Calculations on an intermediate of the gas-phase ligand exchange Rh(C2H4)2(acac) + Al(CH3)3 → Rh(C2H4)2(CH3) + Al(acac)(CH3)2 (singlet, with both the old and the new bonds; acac: acetylacetonate) with ωB97X-D3(BJ) yield an entropy at 298 K and 1 bar relative to the separated reactants of -190.4 J/(mol K), a Rh-Al distance (additional bond between the two reactants) of 2.69 Å, a Rh-Al Mayer bond order (additional bond between the two reactants) of 0.24 and a total Hirshfeld charge on the first reactant's atoms of 0.17 e.

Calculations on an intermediate of the gas-phase ligand exchange B(CH3)3 + AlH3 → BH(CH3)2 + AlH2(CH3) (singlet, with both the old and the new bonds) with ωB97X-D3(BJ) yield an entropy at 298 K and 1 bar relative to the separated reactants of -162.2 J/(mol K), a B-Al distance (additional bond between the two reactants) of 2.21 Å, a B-Al Mayer bond order (additional bond between the two reactants) of 0.33 and a total Hirshfeld charge on the first reactant's atoms of -0.09 e.

With ωB97X-D3(BJ), we obtain for the pre-reactive complex for the protonolysis reaction RhCl3 + CH3OH → Rh(CH3O)Cl2 + HCl in the gas phase (spin multiplicity 1) (remark: a ground state's spin is unsure) an entropy at 298 K and 1 bar relative to the separated reactants of -155.4 J/(mol K).

With ωB97X-D3(BJ), we obtain for the reactant-side complex (gas-phase insertion, ZrCl4 + SiF2 → Zr(SiClF2)Cl3) (spin multiplicity 1) an entropy at 298 K and 1 bar relative to the separated reactants of -144.7 J/(mol K), a Zr-F distance (additional bond between the two reactants) of 2.25 Å, a Zr-F Mayer bond order (additional bond between the two reactants) of 0.27 and a total Hirshfeld charge on the first reactant's atoms of 0.01 e.

Calculations on the association complex formed by Rh(CH2CHCH2)3 and AlI3 in the gas phase before they exchange ligands to yield Rh(CH2CHCH2)2I and Al(CH2CHCH2)I2 (spin multiplicity 1) with ωB97X-D3(BJ) yield an entropy at 298 K and 1 bar relative to the separated reactants of -174.6 J/(mol K) and a total Hirshfeld charge on the first reactant's atoms of 0.43 e.

Calculations on the reactant complex of the gas-phase oxidative addition Ru(C2H5)Cp(CO) + Si2H6 → Ru(C2H5)(SiH3)2Cp(CO) (spin multiplicity 1) with ωB97X-D3(BJ) yield an entropy at 298 K and 1 bar relative to the separated reactants of -169.1 J/(mol K), a Ru-H distance (additional bond between the two reactants) of 1.60 Å, a Ru-H Mayer bond order (additional bond between the two reactants) of 0.61 and a total Hirshfeld charge on the first reactant's atoms of 0.17 e.

With ωB97X-D3(BJ), we obtain for an intermediate in the gas-phase exchange of ligands between Al(CH3)3 and AlI3 to give Al(CH3)2I and Al(CH3)I2 (spin singlet, original and newly formed bonds coexisting) an entropy at 298 K and 1 bar relative to the separated reactants of -180.7 J/(mol K), a Al-Al distance (additional bond between the two reactants) of 2.83 Å, a Al-Al Mayer bond order (additional bond between the two reactants) of 0.15 and a total Hirshfeld charge on the first reactant's atoms of 0.05 e.

Calculations on the reactant complex of the gas-phase ligand exchange Al(CH3)2Cl + SiH2Cl2 → Al(CH3)Cl2 + SiH2ClCH3 (singlet) with ωB97X-D3(BJ) yield an entropy at 298 K and 1 bar relative to the separated reactants of -158.0 J/(mol K) and a total Hirshfeld charge on the first reactant's atoms of -0.17 e.

With ωB97X-D3(BJ), we obtain for the pre-reactive complex for the protonolysis reaction RhF6 + HI → RhF5I + HF in the gas phase (spin quartet) an entropy at 298 K and 1 bar relative to the separated reactants of -105.6 J/(mol K), a F-I distance (shorter additional bond between the two reactants) of 2.39 Å, a F-I Mayer bond order (shorter additional bond between the two reactants) of 0.33, a F-I distance (longer additional bond between the two reactants) of 2.63 Å, a F-I Mayer bond order (longer additional bond between the two reactants) of 0.13 and a total Hirshfeld charge on the first reactant's atoms of -0.53 e.

With ωB97X-D3(BJ), we obtain for the reactant complex of the gas-phase ligand exchange Pt(CH3)3Cp + BH3 → PtH(CH3)2Cp + BH2CH3 (spin multiplicity 1) an entropy at 298 K and 1 bar relative to the separated reactants of -166.3 J/(mol K), a C-B distance (additional bond between the two reactants) of 1.66 Å, a C-B Mayer bond order (additional bond between the two reactants) of 0.82 and a total Hirshfeld charge on the first reactant's atoms of 0.34 e.

Calculations on the reactant complex of the gas-phase ligand exchange WOF4 + AlCl3 → WOClF3 + AlCl2F (singlet) with ωB97X-D3(BJ) yield an entropy at 298 K and 1 bar relative to the separated reactants of -168.3 J/(mol K), a O-Al distance (additional bond between the two reactants) of 1.82 Å, a O-Al Mayer bond order (additional bond between the two reactants) of 0.71 and a total Hirshfeld charge on the first reactant's atoms of 0.00 e.

Calculations on the reactant complex of the gas-phase addition Ta((CH3)3CN)(N(CH3)2)3 + BH3 → TaH(BH2NC(CH3)3)(N(CH3)2)3 (spin multiplicity 1) with ωB97X-D3(BJ) yield an entropy at 298 K and 1 bar relative to the separated reactants of -158.8 J/(mol K), a Ta-B distance (additional bond between the two reactants) of 2.41 Å, a Ta-B Mayer bond order (additional bond between the two reactants) of 0.28, a N-B distance (additional bond between the two reactants) of 1.56 Å, a N-B Mayer bond order (additional bond between the two reactants) of 0.84 and a total Hirshfeld charge on the first reactant's atoms of 0.20 e.